- Nb3Rh3Ir2 (space group Pmmm): r2SCAN meta-GGA intensity reflection coefficient at 450 nm 63 %, intensity reflection coefficient at 550 nm 62 %, intensity reflection coefficient at 633 nm 62 %, intensity reflection coefficient at 650 nm 62 %
- tetragonal SnGaZn₂ (space group I4̄2d): r2SCAN meta-GGA intensity reflection coefficient at 450 nm 72 %, intensity reflection coefficient at 550 nm 73 %, intensity reflection coefficient at 633 nm 70 %, intensity reflection coefficient at 650 nm 68 %
- orthorhombic Ga₃AgCa (space group Cmcm): r2SCAN meta-GGA intensity reflection coefficient at 450 nm 54 %, intensity reflection coefficient at 550 nm 59 %, intensity reflection coefficient at 633 nm 57 %, intensity reflection coefficient at 650 nm 57 %
- monoclinic NbHfS₄ (space group C2/m): r2SCAN+rVV10 intensity reflection coefficient at 450 nm 30 %, intensity reflection coefficient at 550 nm 36 %, intensity reflection coefficient at 633 nm 34 %, intensity reflection coefficient at 650 nm 33 %
- La6PtAu5 (space group Immm): r2SCAN meta-GGA intensity reflection coefficient at 450 nm 37 %, intensity reflection coefficient at 550 nm 67 %, intensity reflection coefficient at 633 nm 60 %, intensity reflection coefficient at 650 nm 58 %
- tetragonal Cu₂AgSbS₄ (space group I4̄2m): r2SCAN meta-GGA intensity reflection coefficient at 450 nm 29 %, intensity reflection coefficient at 550 nm 26 %, intensity reflection coefficient at 633 nm 26 %, intensity reflection coefficient at 650 nm 25 %
- ScHfIrAu (space group P4mm): r2SCAN meta-GGA intensity reflection coefficient at 450 nm 28 %, intensity reflection coefficient at 550 nm 45 %, intensity reflection coefficient at 633 nm 56 %, intensity reflection coefficient at 650 nm 58 %
- Mg2ZrIn5 (space group I4/mmm): r2SCAN meta-GGA intensity reflection coefficient at 450 nm 69 %, intensity reflection coefficient at 550 nm 71 %, intensity reflection coefficient at 633 nm 69 %, intensity reflection coefficient at 650 nm 68 %
- Rh2ZrAl (space group P4/mmm): r2SCAN meta-GGA intensity reflection coefficient at 450 nm 49 %, intensity reflection coefficient at 550 nm 52 %, intensity reflection coefficient at 633 nm 50 %, intensity reflection coefficient at 650 nm 50 %
- La8Zn2In (space group C2/m): r2SCAN meta-GGA intensity reflection coefficient at 450 nm 66 %, intensity reflection coefficient at 550 nm 67 %, intensity reflection coefficient at 633 nm 66 %, intensity reflection coefficient at 650 nm 66 %
- La2MgIr3Si4 (space group P-4m2): r2SCAN meta-GGA intensity reflection coefficient at 450 nm 38 %, intensity reflection coefficient at 550 nm 47 %, intensity reflection coefficient at 633 nm 51 %, intensity reflection coefficient at 650 nm 54 %
- Pd5PbP (space group P4/mmm): r2SCAN meta-GGA intensity reflection coefficient at 450 nm 54 %, intensity reflection coefficient at 550 nm 61 %, intensity reflection coefficient at 633 nm 62 %, intensity reflection coefficient at 650 nm 61 %